Calculated properties

compound & space group & theory & phonon free energy at 50 K [meV/atom] & phonon free energy at 100 K [meV/atom] & phonon free energy at 200 K [meV/atom] & phonon free energy at 298 K [meV/atom] & phonon free energy at 600 K [meV/atom] & phonon free energy at 1000 K [meV/atom] \\
\hline
CsDyS2 & R-3m & r2SCAN+rVV10 & 27 & 22 & -1 & -34 & -181 & -435 \\
monoclinic Ba3Si4P6 & P21/m & DFT (r2SCAN) & 44 & 40 & 24 & -2 & -120 & -336 \\
tetragonal Ba2CuHgO4 (Hg1201) & P4/mmm & DFT (r2SCAN) & 43 & 39 & 22 & -6 & -129 & -350 \\
tetragonal Tl4CdI6 & P4/mnc & r2SCAN+rVV10 & 7 & -7 & -51 & -107 & -323 & -671 \\
rhombohedral Na3MoO3F3 & R3 & DFT (r2SCAN) & 57 & 55 & 44 & 24 & -76 & -264 \\
orthorhombic VF5 (vanadium pentafluoride) & Pnma & r2SCAN+rVV10 & 63 & 59 & 46 & 25 & -77 & -268 \\
monoclinic MgZnGe2O6 & C2/c & DFT (r2SCAN) & 74 & 73 & 65 & 51 & -29 & -188 \\
Ba2CuO2Se & P4/mmm & DFT (r2SCAN) & 34 & 31 & 12 & -17 & -148 & -381 \\
monoclinic Al2GeO4(OH)2 & C2/c & DFT (r2SCAN) & 128 & 127 & 123 & 114 & 57 & -68 \\
rhombohedral Ba4ZrSe6 & R-3c & r2SCAN+rVV10 & 20 & 13 & -14 & -53 & -217 & -494 \\
tetragonal Cu2MgSnTe4 & I-42m & r2SCAN+rVV10 & 23 & 16 & -10 & -48 & -207 & -478 \\
tetragonal Cu2InGaTe4 & I-4 & r2SCAN+rVV10 & 22 & 16 & -10 & -48 & -207 & -479 \\